DFT results

formula & symmetry & theory & net magnetic moment μ [μ_B/atom] \\
\hline
Eu2PdPtGe6 & Amm2 & r2SCAN & 1.36 \\